Computed values

Hartree-Fock gives a Ru dopant on a Cd site (RuCd) in chalcopyrite cadmium tin arsenide (1 out of 8) (remark: doubtful) a net spin moment of the cell of 0.000 μB and a largest spin moment on one atom of 0.000 μB.
DFT (PBEsol) predicts that a C dopant on a N site (CN) in tetragonal ZnHfN2 (I-42d, no. 122) (1 out of 16) has a net spin moment of the cell of 1 μB and a largest spin moment on one atom of 0.358 μB.
r2SCAN meta-GGA predicts that a Ta dopant on a Ca site (TaCa) (site 2 of 2) in two-layer pseudowollastonite (calcium metasilicate) (1 out of 6) has a net spin moment of the cell of 3 μB.
r2SCAN meta-GGA predicts that a Cd dopant on a Si site (CdSi) (site 3 of 4) in 8H-silicon carbide (P63mc, no. 186) (with 3.12% cadmium) (remark: doubtful: the moment doesn't fit the electron count, so bands are partly filled on this k-mesh) has a net spin moment of the cell of 0.875 μB and a largest spin moment on one atom of 0.131 μB.
DFT (PBEsol) predicts that a neutral vacant Ga site (VGa) (site 1 of 2) in monoclinic YSc2Ga3N6 (C2/m, no. 12) (36-atom host supercell) (remark: doubtful) has a net spin moment of the cell of 0.343 μB and a largest spin moment on one atom of 0.051 μB.
BEEF-vdW gives the neutral O self-interstitial (O_i) in triclinic LiNiSO4F (P-1, no. 2) (32-atom host supercell) a net spin moment of the cell of 0.001 μB and a largest spin moment on one atom of 1.655 μB.
vdW-DF-C09 gives a N dopant on an O site (NO) (site 4 of 4) in monoclinic lithium indium tungstate (LiInW2O8) (C2/c, no. 15) (1 out of 32) a net spin moment of the cell of 1 μB and a largest spin moment on one atom of 0.646 μB.
r2SCAN meta-GGA predicts that a neutral vacant Mn site (VMn) in tetragonal Rb3MnH5 (I4/mcm, no. 140) (36-atom host supercell) (remark: not the ground state) has a net spin moment of the cell of 13 μB and a largest spin moment on one atom of 3.677 μB.
DFT (PBEsol) gives a neutral O vacancy (site 6 of 7) in K2Cu3Ge5O14 (P-1) (48-atom cell) a net spin moment of the cell of 3.996 μB and a largest spin moment on one atom of 0.612 μB.
AM05 predicts that a Cl dopant on a Se site (ClSe) (3-fold site) in monoclinic Cs2BaCd2Se4 (C2/m, no. 12) (1 out of 12) (remark: doubtful: the moment doesn't fit the electron count, so bands are partly filled on this k-mesh) has a net spin moment of the cell of 0.893 μB and a largest spin moment on one atom of 0.114 μB.
DFT (PBEsol) gives Re substituting for Nb in LiNbO2 (P63/mmc) (1 in 8) (remark: doubtful: the moment doesn't fit the electron count, so bands are partly filled on this k-mesh) a net spin moment of the cell of 1.679 μB and a largest spin moment on one atom of 0.459 μB.
r²SCAN-L predicts that Rh substituting for Ge in thortveitite-type In2Ge2O7 (C2/m) (1 in 8) has a net spin moment of the cell of 1 μB and a largest spin moment on one atom of 0.572 μB.